Computed values

bare Al(111), ordered monolayer of the phosphonic acid C4H11O3P (R-PO(OH)2 → RPO3H* + ½ H2, R = butyl), 4.15 molecules per nm², 2 per cell by BEEF-vdW on rev-vdW-DF2 geometries (remark: this kind of calculation missed its lab check; such changes were mostly too negative; a thicker slab binds a little more weakly) => Φ_coated − Φ_uncoated -1.69 eV
Rh(111) surface carrying 12.1 adsorbed fluorine atoms per nm², with no termination before adsorption, reaction 1/2 F2(g) → F(surface), 0.75 nm² surface cell by rev-vdW-DF2//r2SCAN+rVV10 (remark: r2SCAN+rVV10 missed its lab check; a rebuilt layer, which a real surface needn't reach; r2SCAN+rVV10's magnetism here may be an artefact) => average reaction energy from zero to this coverage -2.31 eV, ΔEr averaged over the coverage interval starting at 8.0 nm⁻² and ending at this coverage -2.00 eV
CF2O(ads) on Pt(111) by rev-vdW-DF2 => adsorbate O–C bond length 1.18 Å, adsorbate C–F bond length 1.33 Å
galena (PbS) in Fm-3m, In on Pb's site by r2SCAN+rVV10 with HSE06 band edges (remark: spin-orbit coupling matters here, and is left out; a charge may not be stable; this method missed its lab check) => (−1/+1) charge transition level above the VBM 0.73 eV, (−1/+1) charge transition level below the CBM 0.07 eV
clean C54-TiSi2(001), Si atom (bonded to 2 H and 2 N, and to Si and 2 Ti of the surface) of intact adsorbed SiH2(NHtBu)2, surface coverage 0.64 nm⁻² by r2SCAN on r2SCAN+rVV10 geometries (remark: the thin slab distorts; the surface is metastable, as it has a lower form; at best metastable, as a reacted form is lower) => ground-state partial charge on Si from Bader analysis 2.24 e, final-state Bader charge of Si, including the core-hole charge 1.35 e, adsorbate Bader electron gain in the core-hole state (overstates charge transfer) 1.14
bilayer of GaSe-type GaInS2 (S-In-Ga-S from the bottom) on SnSe2 sliding from AbC AbbA to AbC BccB stacking, registry given bottom first, anions in caps, strained to a shared lattice constant a by r2SCAN+rVV10 (remark: not checked against measurements) => interlayer binding energy (in AbC AbbA stacking) 15.43 meV/Å², interlayer sliding barrier for sliding away from AbC AbbA stacking 15.04 meV per unit cell, sliding energy barrier per unit area out of AbC AbbA stacking 1.229 meV/Å², sliding barrier per unit cell out of AbC BccB stacking 14.68 meV per unit cell
alpha-gallium nitride, B–Li complex (B_Ga–Li_i), charge +1, Cs symmetry, local vibrational mode: the 3rd highest of 9, in a phonon gap by r2SCAN => fractional contribution to the kinetic energy of the mode from one nitrogen atom located 2.04 Å from the defect lithium 0.02
gas-phase protolysis Ir(acac)(CO)2 + CH3CH(CH3)OH → Ir(CH3CH(CH3)O)(CO)2 + Hacac, Hacac: acetylacetone (enol), acac: acetylacetonate by PBE0-D3(BJ)//ωB97X-D3(BJ) (remark: the same calculation in ωB97M-V missed its lab check on transition metals' reaction enthalpies) => ΔH_rxn at 298 K 130.8 kJ/mol